Calculated properties

Task: estimate the vdW-DF-cx result for hexagonal TaMo$_{3}$S$_{8}$ (space group P$\bar{6}$m2) (+1.5% biaxial strain in the (0001) plane).
Answer: atomic volume 18.4 Å3/atom

Task: estimate the DFT (PBEsol) result for orthorhombic B$_{3}$P$_{2}$Sb (space group Cmc2$_{1}$).
Answer: atomic volume 13.5 Å3/atom